Crystal & Symmetry & Case & Functional & Remark & Result \\
\hline
ZrAl$_2$Ga & P4/mmm, No. 123 & - & PBEsol & - & density of states N(E) averaged over approximately E$_F$ ± 0.2 eV 0.449 states/eV per atom; average v$_F$ 7.241 10⁵ m/s; Voigt–Reuss–Hill shear modulus 57.99 GPa; polycrystalline Young's modulus (Hill) 147.2 GPa; elastic constant C$_{11}$ 177.6 GPa; elastic constant C$_{12}$ 83.45 GPa \\
NiAs-type niobium monosulfide & - & +2% uniaxial deformation along [1$\bar{1}$00] & HISS & - & density of states N(E) averaged over approximately E$_F$ ± 0.2 eV 0.483 states/eV per atom; average v$_F$ 7.433 10⁵ m/s; E$_{strained}$ − E$_{unstrained}$ 4.165 meV per atom; uniaxial tensile stress (negative in compression) 4.483 GPa \\
In$_2$CuO$_4$ & P4/ncc, No. 130 & lattice fixed to that of Bi$_2$CuO$_4$ & r2SCAN+D3(BJ)-ATM & - & magnetic moment per atom 0.14 μB/atom \\
BaIn$_4$Bi$_2$ & C2/m, No. 12 & - & r2SCAN & - & θ$_D$ from elastic constants 133.2 K \\
Hf3TiIr4 & Imm2 & - & PBEsol & - & formation energy per atom -0.85 eV atom⁻¹ \\
MgV$_2$Rh$_3$ & P4/mmm, No. 123 & lattice fixed to that of MgTi$_2$Rh$_3$ & BLYP+SOC & - & density of states N(E) averaged over approximately E$_F$ ± 0.2 eV 1.236 states/eV per atom; largest local spin magnetic moment μ$_{spin}$ 1.000 μ_B; max. abs. orbital moment on a single atom 0.004 μ_B \\
GeMo$_2$SiSb$_2$ & P$\bar{4}$m2, No. 115 & - & PET-OMat-S (machine-learned potential) & - & lowest zone-centre optic mode frequency (negative when imaginary) 115.7 cm-1 \\
CsNbS$_2$ & P$\bar{6}$m2, No. 187 & - & PBEsol & without LO-TO splitting & highest phonon wavenumber at q = 0 (without LO–TO splitting) 400 cm-1 \\